crystal, symmetry, theory, remark, formation energy [eV/atom]
Ag2Ru5, "I4/mmm, tetragonal", PET-MAD-S 1.6 (machine-learned potential), -, 0.24
Sc2S2BrI, "Pmm2, orthorhombic", rVV10, -, -1.98
MnPt5, "Cmmm, orthorhombic", GGA-PBEsol, -, -0.21
InGa4N3As2, "R3m, rhombohedral", r²SCAN, -, -0.18
SrCaSn2O6, "Amm2, orthorhombic", GGA-PBEsol, -, -2.29
TaRhCoZn, "I-4m2, tetragonal", r²SCAN, -, -0.36
Cs4K2Rb2SeS3, "Fmm2, orthorhombic", GAM, -, -0.86
CsIrO2, "R-3m, rhombohedral", SevenNet-l3i5 (machine-learned potential), -, -0.66
Ti6AgIn, "Pm-3, cubic", SevenNet-l3i5 (machine-learned potential), -, -0.09
Zr6MoSn, "Pm-3, cubic", MS1, -, -0.13
ScRu3B2, "P6/mmm, hexagonal", PET-OMat-S (machine-learned potential), -, -0.42
Pb2Ge2SeTe3, "R-3m, rhombohedral", MACE-MPA-0 (machine-learned potential), -, -0.26
Cd3Al3SbAs2Se3, "Cm, monoclinic", rSCAN, doubtful: it includes the strain energy of another functional's geometry, -0.63
Zr4C3O, "Pm-3m, cubic", MS2, -, -1.43
BaPt, "P6_3/mmc, hexagonal", SG4, -, -0.66
CaAuZn2Pb, "I4mm, tetragonal", r²SCAN, -, -0.37
ScTiCu4Al2, "P4/mmm, tetragonal", SOGGA11, -, -0.35
Ti6IrSb, "Pm-3, cubic", HSE06, -, -0.53
Ga3Al2P4Bi, "R3m, rhombohedral", r2SCAN+rVV10, -, -0.41
ScMoV4, "F-43m, cubic", r²SCAN, -, 0.14
Sc2TiSe4, "Cmmm, orthorhombic", r²SCAN, doubtful, -1.76
LiAlTe2, P-3m1, HSE06, doubtful: it includes the strain energy of another functional's geometry, -0.74
K2LaYO4, P2/m, GGA-PBEsol, -, -2.78
In4SbBi3, "P-43m, cubic", rSCAN, -, -0.12
VMn3Ge2C2, "P3m1, trigonal", r2SCAN+rVV10, -, -0.25
YGa3N4, R3m, GGA-PBEsol, -, -0.68
TiCu2Ir, "Fm-3m, cubic", SCAN, -, -0.21
Co2FeCu7, Pm, PET-OMat-S (machine-learned potential), -, 0.07
HfTeH2, R3m, r²SCAN, -, -0.60
InGaTe3, "Cmc2_1, orthorhombic", r2SCAN+D3(BJ), -, -0.38
SrMg5P4, P-3m1, PET-OMAD-S (machine-learned potential), -, -0.81
Cs3InCl6, "R-3, rhombohedral", r²SCAN, -, -1.98